DFT results

Y6CN2 [C2/m] / r2SCAN+rVV10 / density: 4.89 g/cm³ / energy above competing phases: 40 meV/atom / cohesive energy: 5.83 eV/atom / states at Fermi level: 0.47 per eV per atom
HgAg2GeS4 [Pc] / r2SCAN+rVV10 / magnetic moment: 0.00 μB per atom
SrRhTeO6 [P312] / HSE06 / formation energy: -1.50 eV per atom
ZnSr3Li3 [Imm2] / r2SCAN / spin polarisation of the current, negative for the minority spin: 0.00 % / lowest plasma frequency of any direction: 3.11 eV / highest plasma frequency of any direction: 3.74 eV / resistivity times mean free path: 21.7 10⁻¹⁶ Ω m² / resistivity times mean free path, along the best axis: 18.4 10⁻¹⁶ Ω m² / resistivity times mean free path, along the worst axis: 25.0 10⁻¹⁶ Ω m²
Sc4CoAl [F-43m] / r2SCAN / volume: 19.9 Å³ per atom
CaFe2O4-type Dy2BaS4 / HSE06 / static dielectric constant: 14.5
SnTe2 [I-42d] / HSE06+D3 / theoretical least direct gap: 1.02 eV / density: 5.95 g/cm³ / energy above competing phases: 102 meV/atom
Fe5Ni [Cmmm] / r2SCAN / formation energy: -0.04 eV per atom
Sr3V3Sb2O14 [P-1] / r2SCAN (remark: the magnetic order is undecided) / largest atomic moment: 0.14 μB / magnetisation: 0.04 T
La4SiO2 [R-3m] / r2SCAN+rVV10 (remark: the magnetic order is undecided) / magnetic moment: 0.14 μB per atom
Cd2AgMg3Nd3 [P-62m] / r2SCAN / density: 5.90 g/cm³ / energy above competing phases: 3 meV/atom / states at Fermi level: 0.99 per eV per atom
AlZn2CuTe4 [I-42m] / HSE06 / highest vibration at Γ, without the longitudinal shift, in HSE06: 309 cm⁻¹ / scattering efficiency of the strongest Raman line between 150 and 450 cm⁻¹ in HSE06: 167.5 10⁻⁹ per cm and steradian / scattering efficiency of all the Raman lines between 150 and 450 cm⁻¹, longitudinal ones aside, in HSE06: 229.6 10⁻⁹ per cm and steradian / share of the strongest Raman line between 150 and 450 cm⁻¹ in the spectrum's area, in HSE06: 11 % / strongest Raman line between 150 and 450 cm⁻¹ in HSE06: 154 cm⁻¹
CuYS2(0001) [P63/mmc] / r2SCAN / ionization energy: 5.55 eV
MgK2S2 [Ibam] / r2SCAN / lattice thermal conductivity along a at 300 K by the Boltzmann equation in r2SCAN: 1.46 W/(m K) / lattice thermal conductivity along b at 300 K by the Boltzmann equation in r2SCAN: 1.16 W/(m K) / lattice thermal conductivity along c at 300 K by the Boltzmann equation in r2SCAN: 2.29 W/(m K) / free path beyond which half of the heat is carried at 300 K by the Boltzmann equation in r2SCAN: 8.2 nm / mean lattice thermal conductivity with one isotope of each element at 300 K by the Boltzmann equation in r2SCAN: 1.65 W/(m K) / share of the heat-carrying phonons' scattering that is by four-phonon collisions at 300 K by the Boltzmann equation in r2SCAN: 13.0 %
CuMg2V2O8 [P21/c] / r2SCAN+U / formation energy: -2.40 eV per atom
Mg2CdSeS2 [Cmc21], (110) surface / r2SCAN+rVV10 / surface energy: 0.60 J/m²
GaBaF5 [P212121] / r2SCAN / lattice thermal conductivity in its best direction at 300 K by the Boltzmann equation in r2SCAN: 1.31 W/(m K)
Co7Ta6 mu phase / r2SCAN / theoretical band gap: 0.00 eV
rhombohedral CuLaO3 / r2SCAN+U with the gap of HSE06, with independent particles / film's extinction coefficient k at 365 nm: 2.10 / film's refractive index n at 365 nm: 1.86
Ho5S7 [C2/m], (20-3) surface / r2SCAN / work function: 3.85 eV
Ca3SrO4 [Pm-3m] / PBEsol, with HSE06's band energies / acoustic phonons' share of the electrons' resistance, to the nearest 5%: 0.00 % / momentum relaxation time of electrons: 17 fs / electron mobility from full matrix elements, along the best axis: 51 cm²/(V s) / size of the Seebeck coefficient with 10¹⁸ electrons per cm³, by that model: 470 μV/K / electrons' density-of-states mass on HSE06's bands: 1.26 mₑ / weighted electron mobility, the mobility times the density-of-states mass to the power 3/2: 73 cm²/(V s)
WTa [Fd-3m] / r2SCAN with the coupling to phonons / Sommerfeld coefficient γ in r2SCAN: 4.79 mJ/(mol K²)
Dy4SnTe3 [I4/mmm] / r2SCAN+rVV10, for the best-conducting or the mean polarisation (remark: above a zero of ε1 at 1.35 eV that is too damped to count) / energy of the lowest plasmon for the best-conducting or the mean polarisation: 15.95 eV
RuNbO4 [I41md] / r2SCAN (remark: only rough, in a semimetal) / ratio of the second-greatest to the greatest of the three principal plasma energies: 1